| compound | system | method | remark | result |
|---|---|---|---|---|
| clean cobalt (0001) surface | ordered monolayer of the alkyne C20H38 (R-C≡CH → RCC* + ½ H2, R = octadecyl), packing density 5.44 molecules/nm², 2 per supercell | rev-vdW-DF2 | - | number of gauche torsions along the tails, Ng 0 per cell; mean molecule–substrate bond count 6 per molecule; average length of the bonds between the molecule's carbon and surface cobalt 2.02 Å |
| OH-terminated 4H-SiC(0001), one OH per outermost Si atom | ordered monolayer of the silanetriol C4H12O3Si (O-H* + R-Si(OH)3 → O-Si(OH)2R* + H2O, R = butyl), packing density 4.07 molecules/nm², 1 per supercell | rev-vdW-DF2 | on the hexagonally stacked one of this polytype's two terraces; the silanes aren't cross-linked | number of gauche torsions along the tails, Ng 0 per cell; mean molecule–substrate bond count 1 per molecule; distance from the adsorbed molecule's Si to the surface O it is bonded to 1.66 Å |
| pristine Ta-terminated θ-TaN (0001) surface | ordered monolayer of the phosphonic acid C10H6F17O3P (R-PO(OH)2 → RPO3H* + ½ H2, R = 1H,1H,2H,2H-perfluorodecyl), packing density 3.36 molecules/nm², 1 per supercell | rev-vdW-DF2 | a packing that reacted further is lower, so the layer may not last | number of gauche torsions along the tails, Ng 1 per cell; mean molecule–substrate bond count 3 per molecule; average length of the bonds between the molecule's oxygen and surface tantalum 2.24 Å |
| bare WC(0001), ending in W | ordered monolayer of the phosphonic acid C10H6F17O3P (R-PO(OH)2 → RPO3H* + ½ H2, R = 1H,1H,2H,2H-perfluorodecyl), 2.73 molecules per nm², 1 per cell | rev-vdW-DF2 | - | number of gauche torsions along the tails, Ng 0 per cell; mean molecule–substrate bond count 3 per molecule; average length of the bonds between the molecule's oxygen and surface tungsten 2.27 Å |
| clean monoclinic HfO2(001) | ordered monolayer of the alcohol C10H5F17O (R-OH → RO* + H*, R = 1H,1H,2H,2H-perfluorodecyl, H* on a surface anion), packing density 2.53 molecules/nm², 2 per supercell | rev-vdW-DF2 | - | number of gauche torsions along the tails, Ng 1 per cell; mean molecule–substrate bond count 3 per molecule; average length of the bonds between the molecule's oxygen and surface hafnium 2.16 Å; average length of the bonds between the molecule's fluorine and surface hafnium 2.79 Å |
| bare Ni(111) | ordered monolayer of the amine C10H6F17N (R-NH2 → RNH2*, R = 1H,1H,2H,2H-perfluorodecyl), 2.75 molecules per nm², 1 per cell | rev-vdW-DF2 | - | number of gauche torsions along the tails, Ng 0 per cell; mean molecule–substrate bond count 1 per molecule; distance from the adsorbed molecule's N to the surface Ni it is bonded to 2.02 Å |
| bare wurtzite ZnO(10-10) | ordered monolayer of the sulfonic acid C10H5F17O3S (R-SO3H → RSO3* + H*, R = 1H,1H,2H,2H-perfluorodecyl, H* on a surface anion), packing density 2.98 molecules/nm², 1 per supercell | rev-vdW-DF2 | - | number of gauche torsions along the tails, Ng 0 per cell; mean molecule–substrate bond count 2 per molecule; average length of the bonds between the molecule's oxygen and surface zinc 2.02 Å |
| bare TiN(100) | ordered monolayer of the alkyne C20H38 (R-C≡CH → RCC* + ½ H2, R = octadecyl), 3.2 molecules per nm², 2 per cell | rev-vdW-DF2 | - | number of gauche torsions along the tails, Ng 0 per cell; mean molecule–substrate bond count 3 per molecule; average length of the bonds between the molecule's carbon and surface titanium 2.46 Å |
| clean gold (111) surface | ordered monolayer of the phosphonic acid C11H25O4P (R-PO(OH)2 → RPO3H* + ½ H2, R = 11-hydroxyundecyl), packing density 3.92 molecules/nm², 2 per supercell | rev-vdW-DF2 | without the herringbone reconstruction | number of gauche torsions along the tails, Ng 0 per cell; mean molecule–substrate bond count 2 per molecule; average length of the bonds between the molecule's oxygen and surface gold 2.31 Å |
| clean TiC(100) surface | ordered monolayer of the phosphonic acid C12H27O3P (R-PO(OH)2 → RPO3H* + ½ H2, R = dodecyl), packing density 3.06 molecules/nm², 2 per supercell | rev-vdW-DF2 | - | number of gauche torsions along the tails, Ng 0 per cell; mean molecule–substrate bond count 2 per molecule; average length of the bonds between the molecule's oxygen and surface titanium 2.04 Å |
| clean monoclinic ZrO2(-111) | ordered monolayer of the sulfonic acid C10H5F17O3S (R-SO3H → RSO3* + H*, R = 1H,1H,2H,2H-perfluorodecyl, H* on a surface anion), packing density 3.38 molecules/nm², 3 per supercell | rev-vdW-DF2 | - | number of gauche torsions along the tails, Ng 0 per cell; mean molecule–substrate bond count 2 per molecule; average length of the bonds between the molecule's oxygen and surface zirconium 2.27 Å |
| clean MgO(100) surface | ordered monolayer of the sulfonic acid C12H26O3S (R-SO3H → RSO3* + H*, R = dodecyl, H* on a surface anion), packing density 4.55 molecules/nm², 2 per supercell | rev-vdW-DF2 | - | number of gauche torsions along the tails, Ng 0 per cell; mean molecule–substrate bond count 2 per molecule; average length of the bonds between the molecule's oxygen and surface magnesium 2.05 Å |
| clean aluminum (111) surface | ordered monolayer of the thiol C12H26S (R-SH → RS* + ½ H2, R = dodecyl), packing density 4.84 molecules/nm², 1 per supercell | rev-vdW-DF2 | - | number of gauche torsions along the tails, Ng 0 per cell; mean molecule–substrate bond count 2 per molecule; average length of the bonds between the molecule's sulfur and surface aluminum 2.45 Å |
| clean copper (110) surface | ordered monolayer of the thiol C12H26S (R-SH → RS* + ½ H2, R = dodecyl), packing density 4.46 molecules/nm², 2 per supercell | rev-vdW-DF2 | without the metal adatoms that real thiolates bind | number of gauche torsions along the tails, Ng 0 per cell; mean molecule–substrate bond count 2 per molecule; average length of the bonds between the molecule's sulfur and surface copper 2.27 Å |
| clean rhodium (111) surface | ordered monolayer of the phosphonic acid C12H24F3O3P (R-PO(OH)2 → RPO3H* + ½ H2, R = 12,12,12-trifluorododecyl), packing density 3.22 molecules/nm², 1 per supercell | rev-vdW-DF2 | - | number of gauche torsions along the tails, Ng 0 per cell; mean molecule–substrate bond count 2 per molecule; average length of the bonds between the molecule's oxygen and surface rhodium 2.12 Å |
| clean GaN(10-10) surface | ordered monolayer of the phosphonic acid C4H11O3P (R-PO(OH)2 → RPO3H* + H*, R = butyl, H* on a surface anion), packing density 4.06 molecules/nm², 2 per supercell | rev-vdW-DF2 | protons moved, so the layer isn't quite the equation's product | number of gauche torsions along the tails, Ng 0 per cell; mean molecule–substrate bond count 1.5 per molecule; average length of the bonds between the molecule's oxygen and surface gallium 1.86 Å |